{"compound": "Ag2TeI6", "space_group": "P-31m, no. 162", "system": "2D form, 4L", "method": "HSE06+D3", "⟨dNN⟩ [Å]": 2.960, "thickness excluding van der Waals radii [Å]": 24.64, "average layer-to-layer distance [Å]": 7.053}
{"compound": "LiCaAs(0 0 1)", "space_group": "P4/nmm, no. 129", "system": "13.7 Å slab", "method": "DFT-HSE06", "⟨dNN⟩ [Å]": 2.783, "slab thickness d between the centres of the outermost atoms [Å]": 11.27, "shortest interatomic distance d_min [Å]": 2.648}
{"compound": "CdSn2I6", "space_group": "C2/m, no. 12", "system": "2D form, 2L", "method": "HSE06+D3", "⟨dNN⟩ [Å]": 3.075, "thickness excluding van der Waals radii [Å]": 10.98, "average layer-to-layer distance [Å]": 7.208}
{"compound": "TaW4Mo4(1 0 0)", "space_group": "I4/mmm, no. 139", "system": "18.9 Å slab", "method": "DFT-r2SCAN", "⟨dNN⟩ [Å]": 2.687, "slab thickness d between the centres of the outermost atoms [Å]": 17.32, "shortest interatomic distance d_min [Å]": 2.536}
{"compound": "Hf5Ru4Co", "space_group": "P4/mmm", "system": "(101) surface, 6.3 Å film", "method": "DFT-r2SCAN", "⟨dNN⟩ [Å]": 2.561, "slab thickness d between the centres of the outermost atoms [Å]": 5.519, "shortest interatomic distance d_min [Å]": 2.390}
{"compound": "In2Sn(0 0 1)", "space_group": "C2/m, no. 12", "system": "13.0 Å slab", "method": "DFT-PBEsol", "⟨dNN⟩ [Å]": 3.127, "slab thickness d between the centres of the outermost atoms [Å]": 11.11, "shortest interatomic distance d_min [Å]": 3.032}
{"compound": "MnPdTe4(0 1 0)", "space_group": "C2/m, no. 12", "system": "4.0 Å slab", "method": "DFT-PBEsol", "⟨dNN⟩ [Å]": 2.546, "slab thickness d between the centres of the outermost atoms [Å]": 2.238, "shortest interatomic distance d_min [Å]": 2.515}
{"compound": "Pd7CuP2(1 0 0)", "space_group": "I4/mmm, no. 139", "system": "5.8 Å slab", "method": "DFT-r2SCAN", "⟨dNN⟩ [Å]": 2.420, "slab thickness d between the centres of the outermost atoms [Å]": 3.956, "shortest interatomic distance d_min [Å]": 2.318}
{"compound": "PdCuZnAl(1 1 0)", "space_group": "F-43m, no. 216", "system": "4.2 Å slab", "method": "DFT-r2SCAN", "⟨dNN⟩ [Å]": 2.543, "slab thickness d between the centres of the outermost atoms [Å]": 2.295, "shortest interatomic distance d_min [Å]": 2.525}
{"compound": "BaCaNi(0 1 0)", "space_group": "P2_1/m, no. 11", "system": "10.4 Å slab", "method": "DFT-r2SCAN", "⟨dNN⟩ [Å]": 2.698, "slab thickness d between the centres of the outermost atoms [Å]": 8.965, "shortest interatomic distance d_min [Å]": 2.283}
{"compound": "half-Heusler HfPtPb(1 1 0)", "system": "9.1 Å slab", "method": "DFT-r2SCAN", "⟨dNN⟩ [Å]": 2.717, "slab thickness d between the centres of the outermost atoms [Å]": 7.648, "shortest interatomic distance d_min [Å]": 2.589}
{"compound": "CaY2Zn2", "system": "slab cut parallel to the (100) plane, thickness ≈ 12 Å, indices referred to the ordered cell, Er substituted for the outermost Y", "method": "DFT-PBEsol", "⟨dNN⟩ [Å]": 2.921, "thickness excluding van der Waals radii [Å]": 10.26, "distance from a substituted site to the nearest host atom in the film [Å]": 2.918}
{"compound": "YNiGa2", "space_group": "Cmcm", "system": "(001) surface, 6.6 Å film", "method": "DFT-r2SCAN", "⟨dNN⟩ [Å]": 2.500, "slab thickness d between the centres of the outermost atoms [Å]": 5.548, "shortest interatomic distance d_min [Å]": 2.398}
{"compound": "Hg5S2Te3", "space_group": "I-4m2", "system": "(100) surface, 8.9 Å film", "method": "DFT-r2SCAN", "⟨dNN⟩ [Å]": 2.618, "slab thickness d between the centres of the outermost atoms [Å]": 7.996, "shortest interatomic distance d_min [Å]": 2.478}
{"compound": "Rh7Co2(10-10)", "space_group": "P-31m, no. 162", "system": "7.9 Å slab", "method": "DFT-r2SCAN", "remark": "not the ground state", "⟨dNN⟩ [Å]": 2.500, "slab thickness d between the centres of the outermost atoms [Å]": 6.445, "shortest interatomic distance d_min [Å]": 2.403}
{"compound": "CaNiGa2(0 0 1)", "space_group": "Cmcm, no. 63", "system": "6.9 Å slab", "method": "DFT-r2SCAN", "⟨dNN⟩ [Å]": 2.475, "slab thickness d between the centres of the outermost atoms [Å]": 5.744, "shortest interatomic distance d_min [Å]": 2.358}
{"compound": "Sc5Ni4Zn", "space_group": "P4/mmm", "system": "(101) surface, 12.4 Å film", "method": "DFT-r2SCAN", "⟨dNN⟩ [Å]": 2.647, "slab thickness d between the centres of the outermost atoms [Å]": 11.81, "shortest interatomic distance d_min [Å]": 2.517}
{"compound": "SrAg2S2(0001)", "space_group": "P-3m1, no. 164", "system": "20.7 Å slab", "method": "DFT-HSE06", "⟨dNN⟩ [Å]": 2.696, "slab thickness d between the centres of the outermost atoms [Å]": 18.69, "shortest interatomic distance d_min [Å]": 2.546}
{"compound": "Pt2PdSi4(11-20)", "space_group": "R-3m, no. 166", "system": "9.6 Å slab", "method": "DFT-r2SCAN", "⟨dNN⟩ [Å]": 2.385, "slab thickness d between the centres of the outermost atoms [Å]": 7.809, "shortest interatomic distance d_min [Å]": 2.306}
{"compound": "Zr4NbC4", "system": "slab cut parallel to the (001) plane, thickness ≈ 9 Å, indices referred to the ordered cell, Ge substituted for the outermost C", "method": "DFT-PBEsol", "⟨dNN⟩ [Å]": 2.328, "thickness excluding van der Waals radii [Å]": 8.959, "distance from a substituted site to the nearest host atom in the film [Å]": 2.595}
{"compound": "BaMgSnAs2", "space_group": "Cmc21", "system": "(100) surface, 4.5 Å film", "method": "DFT-PBEsol", "⟨dNN⟩ [Å]": 2.679, "slab thickness d between the centres of the outermost atoms [Å]": 2.468, "shortest interatomic distance d_min [Å]": 2.547}
{"compound": "AgBiSF2(1 0 0)", "space_group": "Cmcm, no. 63", "system": "7.6 Å slab", "method": "DFT-HSE06", "⟨dNN⟩ [Å]": 2.267, "slab thickness d between the centres of the outermost atoms [Å]": 6.762, "shortest interatomic distance d_min [Å]": 2.167}
{"compound": "HfZrGe2(1 1 0)", "space_group": "Pmc2_1, no. 26", "system": "9.4 Å slab", "method": "DFT-r2SCAN", "⟨dNN⟩ [Å]": 2.643, "slab thickness d between the centres of the outermost atoms [Å]": 8.075, "shortest interatomic distance d_min [Å]": 2.545}
{"compound": "Y4SiGeS2(1 0 0)", "space_group": "I-4m2, no. 119", "system": "11.3 Å slab", "method": "DFT-r2SCAN", "⟨dNN⟩ [Å]": 2.807, "slab thickness d between the centres of the outermost atoms [Å]": 8.814, "shortest interatomic distance d_min [Å]": 2.757}